We ran GGA-PBEsol on TiMoPbC (P6₃mc, No. 186) (remark: without LO-TO splitting) and found that its maximum zone-center phonon frequency (no LO-TO splitting) is 671 1/cm.